Calculated properties

| Crystal | Space group | Case | Functional | Remark | Result |
|---|---|---|---|---|---|
| Mg6TiO8 | Fm-3m | - | CAM-B3LYP | - | computed band gap 8.79 eV |
| HfK₂Li₂Se₄ | C2/m | - | HSE06 | - | elastic Debye temperature 244.4 K |
| TaCoGe2 | P4/nmm | - | LDA | - | density of states within about 0.2 eV of the Fermi level 0.504 states/eV per atom |
| CoNi₅ | C2/m | - | PBEsol | - | volume 10.4 Å³ per atom |
| ClI₅Mn₂ | Amm2 | - | optPBE-vdW | - | density of states within about 0.2 eV of the Fermi level 0.657 states/eV per atom; spin polarisation near the Fermi level 98.48 %; largest spin moment on one atom 3.780 μB |
| zinc-blende cobalt mononitride | - | -2% biaxial strain in the (110) plane | v2-sregTM | - | density of states within about 0.2 eV of the Fermi level 0.725 states/eV per atom; mean Fermi velocity 4.829 10⁵ m/s |
| BaBrO₆Rh | P312 | - | PBEsol | - | bulk modulus 96 GPa |
| CoMn₂Ni₂Pt | P4mm | - | HSE06 | doubtful: it includes the strain energy of another functional's geometry | formation energy -0.24 eV per atom |
| Au₄Ba₃La | P4/mmm | - | HSE06 | - | density of states within about 0.2 eV of the Fermi level 0.606 states/eV per atom |
| Nb2CrAg | P4/mmm | - | revTPSS | doubtful: it relaxed to a cell whose proportions differ from the given one's by over 8% | density of states within about 0.2 eV of the Fermi level 0.984 states/eV per atom; mean Fermi velocity 2.802 10⁵ m/s |
| Cu₂GeS₂Te | Imm2 | - | r2SCAN | - | hole mass (harmonic mean over directions) 0.239 m_e; shear modulus (Hill average) 32.48 GPa; Young's modulus (Hill average) 84.49 GPa; Poisson's ratio (Hill average) 0.301; longitudinal speed of sound in a polycrystal 4.683 km/s |
| Ni5Cu2Au2 | Immm | - | BEEF-vdW | - | density of states within about 0.2 eV of the Fermi level 1.271 states/eV per atom; spin polarisation near the Fermi level -61.81 %; largest spin moment on one atom 0.375 μB |
| HMnOI | Pmc21 | -3% biaxial strain in the (010) plane | PBEsol+DMFT | - | computed band gap 2.83 eV |
| GeO₄Sn | Cmmm | +2.4% biaxial strain in the (100) plane | sX-LDA | - | computed smallest direct gap 2.389 eV |
| GeSSe | Ima2 | on the lattice of SiSSe | optB88-vdW | - | hole mass (harmonic mean over directions) 1.808 m_e |
| CCa₃ | Cmme | - | HSE06 | - | volume 29.4 Å³ per atom |